First-principles data

Calculations on the 197Au Mössbauer spectrum of Au₂CoIrLa₈ in P2/m with r²SCAN yield an Au Mössbauer ΔE_Q of -2.52 mm/s, an Au-site V_zz of -23.7 ×10²¹ V/m² and an EFG asymmetry parameter η at the Au site of 0.03.
With r²SCAN, we obtain for the 193Ir Mössbauer spectrum of AlGa₂Hf₃Ir₂Ni in Amm2 an Ir Mössbauer ΔE_Q of 6.65 mm/s, an Ir-site V_zz of 42.8 ×10²¹ V/m² and an EFG asymmetry parameter η at the Ir site of 0.20.
With r²SCAN, we obtain for the 197Au Mössbauer spectrum of AlAu₂Cu₂MgSc₂ in P4̄m2 an Au Mössbauer ΔE_Q of 0.63 mm/s, an Au-site V_zz of 5.72 ×10²¹ V/m² and an EFG asymmetry parameter η at the Au site of 0.43.
With r²SCAN, we obtain for the 197Au Mössbauer spectrum of MgMn2AuN in P4/mmm an Au Mössbauer ΔE_Q of -1.02 mm/s, an Au-site V_zz of -9.58 ×10²¹ V/m² and an EFG asymmetry parameter η at the Au site of 0.00.
With r²SCAN, we obtain for the 197Au Mössbauer spectrum of SrAuSn4 in Cmcm an Au Mössbauer ΔE_Q of 0.43 mm/s, an Au-site V_zz of 3.83 ×10²¹ V/m² and an EFG asymmetry parameter η at the Au site of 0.56.
With r²SCAN, we obtain for the 193Ir Mössbauer spectrum of Ba₁₂IrPd₆ in R3̄ an Ir Mössbauer ΔE_Q of -1.27 mm/s, an Ir-site V_zz of -8.26 ×10²¹ V/m² and an EFG asymmetry parameter η at the Ir site of 0.00.
With r²SCAN, we obtain for the 193Ir Mössbauer spectrum of AgB₂Ir₂ in I4/mmm an Ir Mössbauer ΔE_Q of 1.94 mm/s, an Ir-site V_zz of 12.6 ×10²¹ V/m² and an EFG asymmetry parameter η at the Ir site of 0.00.
Calculations on the 193Ir Mössbauer spectrum of AlIrZn₂ in I4/mmm with r²SCAN yield an Ir Mössbauer ΔE_Q of -2.46 mm/s, an Ir-site V_zz of -16.0 ×10²¹ V/m² and an EFG asymmetry parameter η at the Ir site of 0.00.
Calculations on the 197Au Mössbauer spectrum of Ag₄AuBa₂Ga₃ in P4̄m2 with r²SCAN yield an Au Mössbauer ΔE_Q of 1.70 mm/s, an Au-site V_zz of 16.0 ×10²¹ V/m² and an EFG asymmetry parameter η at the Au site of 0.00.
With r²SCAN, we obtain for the 197Au Mössbauer spectrum of AuLa₃Pd₂ in R3̄c an Au Mössbauer ΔE_Q of -2.44 mm/s, an Au-site V_zz of -23.1 ×10²¹ V/m² and an EFG asymmetry parameter η at the Au site of 0.00.
With r²SCAN, we obtain for the 193Ir Mössbauer spectrum of CoIrRh in Imm2 an Ir Mössbauer ΔE_Q of -0.74 mm/s, an Ir-site V_zz of -4.34 ×10²¹ V/m² and an EFG asymmetry parameter η at the Ir site of 0.81.
Calculations on the 193Ir Mössbauer spectrum of Ga₃IrSc₂ in P6₃/mmc with r²SCAN yield an Ir Mössbauer ΔE_Q of 1.65 mm/s, an Ir-site V_zz of 10.7 ×10²¹ V/m² and an EFG asymmetry parameter η at the Ir site of 0.00.
With r²SCAN, we obtain for the 193Ir Mössbauer spectrum of B₂Ir₂Nd in Fddd an Ir Mössbauer ΔE_Q of 3.48 mm/s, an Ir-site V_zz of 21.8 ×10²¹ V/m² and an EFG asymmetry parameter η at the Ir site of 0.47.
With r²SCAN, we obtain for the 193Ir Mössbauer spectrum of IrNi₂Pt₂Rh₂ in C2/m an Ir Mössbauer ΔE_Q of -0.52 mm/s, an Ir-site V_zz of -3.05 ×10²¹ V/m² and an EFG asymmetry parameter η at the Ir site of 0.84.
With r²SCAN, we obtain for the 197Au Mössbauer spectrum of BaCa2LaAu in P4/mmm an Au Mössbauer ΔE_Q of 4.05 mm/s, an Au-site V_zz of 38.2 ×10²¹ V/m² and an EFG asymmetry parameter η at the Au site of 0.00.
With r²SCAN, we obtain for the 197Au Mössbauer spectrum of AuLa₃Zn₂ in P4/mmm an Au Mössbauer ΔE_Q of -0.72 mm/s, an Au-site V_zz of -6.76 ×10²¹ V/m² and an EFG asymmetry parameter η at the Au site of 0.00.
Calculations on the 197Au Mössbauer spectrum of AuGaNb in P2₁/m with r²SCAN yield an Au Mössbauer ΔE_Q of 0.35 mm/s, an Au-site V_zz of 3.33 ×10²¹ V/m² and an EFG asymmetry parameter η at the Au site of 0.06.
Calculations on the 197Au Mössbauer spectrum of Ti2RhAu in P4/mmm with r²SCAN yield an Au Mössbauer ΔE_Q of -0.27 mm/s, an Au-site V_zz of -2.55 ×10²¹ V/m² and an EFG asymmetry parameter η at the Au site of 0.00.
With r²SCAN, we obtain for the 197Au Mössbauer spectrum of AgAuPdSc in I4̄m2 an Au Mössbauer ΔE_Q of 0.30 mm/s, an Au-site V_zz of 2.86 ×10²¹ V/m² and an EFG asymmetry parameter η at the Au site of 0.00.
With r²SCAN, we obtain for the 193Ir Mössbauer spectrum of LaIrCuGe2 in I-4m2 an Ir Mössbauer ΔE_Q of -2.35 mm/s, an Ir-site V_zz of -15.2 ×10²¹ V/m² and an EFG asymmetry parameter η at the Ir site of 0.00.
Calculations on the 193Ir Mössbauer spectrum of IrSnTi₆ in Amm2 with r²SCAN yield an Ir Mössbauer ΔE_Q of -1.39 mm/s, an Ir-site V_zz of -8.07 ×10²¹ V/m² and an EFG asymmetry parameter η at the Ir site of 0.87.
With r²SCAN, we obtain for the 193Ir Mössbauer spectrum of Ge₄Ir₂La₃ in C2/m an Ir Mössbauer ΔE_Q of 5.26 mm/s, an Ir-site V_zz of 33.8 ×10²¹ V/m² and an EFG asymmetry parameter η at the Ir site of 0.23.
With r²SCAN, we obtain for the 197Au Mössbauer spectrum of AuY₃ in Cmcm an Au Mössbauer ΔE_Q of 3.60 mm/s, an Au-site V_zz of 33.6 ×10²¹ V/m² and an EFG asymmetry parameter η at the Au site of 0.24.
With r²SCAN, we obtain for the 197Au Mössbauer spectrum of AgAu₂Nb in P4/mmm an Au Mössbauer ΔE_Q of -0.40 mm/s, an Au-site V_zz of -3.81 ×10²¹ V/m² and an EFG asymmetry parameter η at the Au site of 0.00.
Calculations on the 197Au Mössbauer spectrum of AuSn₂Zr in P4/mmm with r²SCAN yield an Au Mössbauer ΔE_Q of 1.47 mm/s, an Au-site V_zz of 13.8 ×10²¹ V/m² and an EFG asymmetry parameter η at the Au site of 0.00.
Calculations on the 197Au Mössbauer spectrum of AuKTe in Pmma with r2SCAN+rVV10 yield an Au Mössbauer ΔE_Q of -4.49 mm/s, an Au-site V_zz of -40.3 ×10²¹ V/m² and an EFG asymmetry parameter η at the Au site of 0.56.
With r²SCAN, we obtain for the 193Ir Mössbauer spectrum of Ga₂IrPd₂ in Cmmm an Ir Mössbauer ΔE_Q of 0.73 mm/s, an Ir-site V_zz of 4.55 ×10²¹ V/m² and an EFG asymmetry parameter η at the Ir site of 0.51.
With r²SCAN, we obtain for the 197Au Mössbauer spectrum of AuBaGa₂ in R3̄m an Au Mössbauer ΔE_Q of 2.14 mm/s, an Au-site V_zz of 20.2 ×10²¹ V/m² and an EFG asymmetry parameter η at the Au site of 0.00.
With r²SCAN, we obtain for the 193Ir Mössbauer spectrum of Mn2Co2NiIrAl2 in P-4m2 an Ir Mössbauer ΔE_Q of 0.01 mm/s.
Calculations on the 197Au Mössbauer spectrum of AuPt₂Zn₄ in Cmmm with r²SCAN yield an Au Mössbauer ΔE_Q of 3.25 mm/s, an Au-site V_zz of 30.6 ×10²¹ V/m² and an EFG asymmetry parameter η at the Au site of 0.09.
With r²SCAN, we obtain for the 197Au Mössbauer spectrum of Au₂Mg₈Ni in C2/m an Au Mössbauer ΔE_Q of 1.03 mm/s, an Au-site V_zz of 8.42 ×10²¹ V/m² and an EFG asymmetry parameter η at the Au site of 0.99.
Calculations on the 197Au Mössbauer spectrum of AuTaTe₅ in Cmcm with r2SCAN+rVV10 yield an Au Mössbauer ΔE_Q of 0.97 mm/s, an Au-site V_zz of 8.76 ×10²¹ V/m² and an EFG asymmetry parameter η at the Au site of 0.50.